First-principles data

r2SCAN molecular dynamics predicts that the recoil ejection of SiBr from the surface of Si(111), with one H on each top Si atom, then modified (H replaced by Br: 2.6 per nm²) (kick along the outward normal to the group SiBr as a whole, which has 3 Si-Si bonds to the surface and whose Si lies 2.25 Å below the highest atom, 1.15 nm² cell at 0 K, one trajectory after a recoil of 18.73 eV) has a SiBr restoring force (t = 9.1 fs) of 3.33 eV/Å, a SiBr restoring force (t = 18.58 fs) of 4.77 eV/Å, a SiBr restoring force (t = 28.37 fs) of 4.00 eV/Å, a SiBr restoring force (t = 38.53 fs) of 2.50 eV/Å, a SiBr restoring force (t = 50.91 fs) of 1.99 eV/Å and a SiBr restoring force (t = 62.08 fs) of 1.88 eV/Å.